## Ta2TiCr3P3 in Amm2
HSE06 results
remark: doubtful: it includes the strain energy of another functional's geometry
energy of mixing from TaCrP and TiCrP in the P-62m structure: -38.55 meV/atom